First-principles data

## β-Si3N4, Au_i, charge -2, spin 1/2, about Cs symmetry, nucleus: Si with 4 N at 1.68 to 1.74 Å, 5.54 Å from the atom with the most spin
PBEsol on HSE06 geometries results
remark: this charge is never the stable one; the isotropic part lacks core polarization
isotropic ²⁹Si hyperfine parameter A_iso: -23.9 MHz
anisotropic ²⁹Si hyperfine constant b (A∥ = a + 2b): -1.14 MHz

## Si, H_i-C_i, charge 0, spin 1/2, about C1 symmetry, nucleus: Si with 1 C at 1.91 Å and 3 Si at 2.32 to 2.44 Å, 2.77 Å from the atom with the most spin
r2SCAN on HSE06 geometries results
remark: the isotropic part lacks core polarization
isotropic ²⁹Si hyperfine parameter A_iso: -39.6 MHz
anisotropic ²⁹Si hyperfine constant b (A∥ = a + 2b): -1.38 MHz

## 4H-SiC (P63mc), Si on C's site, 4H polytype, charge +1, spin 1/2, on the quasi-cubic site of C, about C1 symmetry, nucleus: Si with 3 C at 1.85 to 1.87 Å and 1 Si at 2.22 Å, 2.22 Å from the atom with the most spin
PBEsol on HSE06 geometries results
remark: the isotropic part lacks core polarization
isotropic ²⁹Si hyperfine parameter A_iso: -7.12 MHz
anisotropic ²⁹Si hyperfine constant b (A∥ = a + 2b): -13.8 MHz

## quartz (SiO2) (No. 154), H_i-F_i, charge +1, spin 1/2, about C1 symmetry, nucleus: Si with 4 O at 1.60 to 1.81 Å and 1 F at 1.63 Å, 1.81 Å from the atom with the most spin
DD-PBE0 on HSE06 geometries results
remark: HSE06, which gave the structure, may spread the hole too far; the isotropic part lacks core polarization
isotropic ²⁹Si hyperfine parameter A_iso: 22.4 MHz
anisotropic ²⁹Si hyperfine constant b (A∥ = a + 2b): -0.98 MHz